Relaxed structures from a DFT study of S on Si's site in SiC (P63mc); 4H polytype, on the quasi-cubic site of Si

They can include metastable forms, forms that only their symmetry keeps from distorting, and reference structures, such as a clean host or a free molecule. Many lattices were held, and may come from another functional. Learned potentials proposed many of the starting structures, and made any amorphous part.

A supercell with the defect (80 C, 1 S and 79 Si atoms, charge -1, net moment 1 μB), relaxed in HSE06:
160
Lattice="-6.1558 10.6622 0 7.6948 -2.6655 -10.0772 -12.3116 -5.3311 0" pbc="T T T"
Si -0.034 -5.346 -10.066
Si -4.643 2.643 -10.067
S -3.547 5.062 -9.873
C -6.154 -5.323 -8.185
C -3.085 -5.331 -8.187
C -7.693 -2.666 -8.186
C -4.615 -2.662 -8.189
C -1.537 -2.664 -8.189
C 1.542 -2.664 -8.191
C 4.624 -2.659 -8.194
C -9.226 -0.002 -8.185
C -6.156 -0.006 -8.186
C -3.074 0.002 -8.188
C 0.002 0.001 -8.188
C 3.079 0.001 -8.189
C -10.772 2.666 -8.189
C -7.696 2.664 -8.188
C -4.623 2.65 -8.177
C -1.536 2.669 -8.191
C 1.542 2.667 -8.188
C -6.173 5.333 -8.177
C 0.011 5.335 -8.193
C -3.088 5.326 -8.081
Si -4.622 -6.221 -7.559
Si -6.154 -3.551 -7.554
Si -3.079 -3.553 -7.558
Si -0.001 -3.555 -7.557
Si -7.695 -0.892 -7.555
Si -4.614 -0.888 -7.556
Si -1.537 -0.888 -7.559
Si 1.539 -0.886 -7.559
Si 4.619 -0.889 -7.564
Si -9.237 1.775 -7.559
Si -6.16 1.768 -7.554
Si -3.078 1.778 -7.557
Si 0.002 1.777 -7.559
Si 3.077 1.776 -7.56
Si -7.705 4.442 -7.554
Si -1.514 4.444 -7.563
Si 1.54 4.446 -7.563
Si -3.065 7.131 -7.561
Si -0.002 7.107 -7.565
Si -4.649 4.424 -7.545
C -7.699 -6.22 -5.665
C -9.237 -3.556 -5.663
C -6.156 -3.552 -5.659
C -3.08 -3.554 -5.664
C -10.774 -0.89 -5.663
C -7.697 -0.892 -5.66
C -4.618 -0.889 -5.662
C -1.541 -0.889 -5.665
C 1.534 -0.889 -5.663
C -12.313 1.777 -5.663
C -9.237 1.775 -5.661
C -6.162 1.773 -5.66
C -3.08 1.782 -5.665
C -0.003 1.776 -5.663
C -10.777 4.442 -5.663
C -7.702 4.439 -5.66
C -1.54 4.441 -5.664
C -6.154 7.104 -5.666
C -3.081 7.11 -5.663
C -4.637 4.431 -5.646
Si -6.16 -5.33 -5.04
Si -7.697 -2.667 -5.037
Si -4.613 -2.663 -5.025
Si -1.536 -2.668 -5.039
Si -9.235 -0.002 -5.037
Si -6.156 -0.001 -5.04
Si -3.078 0.005 -5.038
Si -0.005 -0.001 -5.036
Si 3.074 -0.002 -5.041
Si -10.775 2.666 -5.038
Si -7.698 2.664 -5.035
Si -4.622 2.662 -5.031
Si -1.541 2.666 -5.036
Si 1.537 2.665 -5.039
Si -9.235 5.332 -5.041
Si -6.162 5.329 -5.031
Si -3.086 5.327 -5.047
Si 0 5.333 -5.04
Si -4.619 7.996 -5.036
Si -1.539 7.997 -5.04
C -9.237 -5.333 -3.152
C -7.696 -2.666 -3.15
C -6.154 0.004 -3.156
C -3.08 0.011 -3.166
C -12.313 5.331 -3.151
C -9.229 5.331 -3.158
C -3.078 5.331 -3.153
C -7.686 7.989 -3.167
C -10.774 -2.666 -3.149
C -4.607 -2.659 -3.131
C -12.31 0.002 -3.149
C -9.233 -0.001 -3.146
C -0.004 -0.001 -3.147
C -13.849 2.665 -3.15
C -10.772 2.668 -3.147
C -7.695 2.665 -3.147
C -4.618 2.664 -3.144
C -1.538 2.668 -3.149
C -6.157 5.331 -3.145
C -4.615 7.996 -3.149
Si -10.777 -4.444 -2.518
Si -7.697 -4.444 -2.523
Si -12.312 -1.775 -2.518
Si -9.234 -1.778 -2.513
Si -6.15 -1.77 -2.531
Si -3.044 -1.759 -2.478
Si -13.851 0.888 -2.521
Si -10.77 0.892 -2.517
Si -7.69 0.887 -2.517
Si -4.61 0.884 -2.519
Si -1.545 0.887 -2.508
Si -15.388 3.552 -2.519
Si -12.311 3.555 -2.513
Si -9.232 3.56 -2.517
Si -6.154 3.555 -2.517
Si -3.077 3.554 -2.52
Si -10.763 6.221 -2.532
Si -7.694 6.229 -2.52
Si -4.616 6.221 -2.519
Si -6.16 8.882 -2.508
C -6.279 -1.712 -0.653
C -10.774 6.08 -0.655
C -9.047 8.99 -0.696
C -10.774 -4.441 -0.622
C -12.311 -1.762 -0.622
C -9.26 -1.779 -0.618
C -13.851 0.881 -0.624
C -10.767 0.895 -0.622
C -7.693 0.892 -0.622
C -4.607 0.891 -0.624
C -1.524 0.933 -0.616
C -15.373 3.55 -0.622
C -12.321 3.533 -0.619
C -9.226 3.554 -0.622
C -6.153 3.555 -0.621
C -3.078 3.559 -0.623
C -13.862 6.213 -0.631
C -7.683 6.226 -0.626
C -4.609 6.219 -0.622
C -6.109 8.879 -0.616
Si -13.845 -2.65 -0.001
Si -10.787 -2.665 -0.002
Si -12.306 0.005 -0.003
Si -9.232 -0.003 -0.003
Si -6.144 0.022 -0.002
Si -3.052 -0.023 -0.026
Si -0.006 -0.004 -0.009
Si -16.91 2.665 -0.001
Si -13.85 2.654 -0.001
Si -10.769 2.67 -0.002
Si -7.693 2.665 -0.003
Si -4.614 2.663 -0.005
Si -15.396 5.326 -0.005
Si -9.206 5.331 -0.004
Si -6.154 5.335 -0.005
Si -3.078 5.328 -0.002
Si -7.7 8.029 -0.027
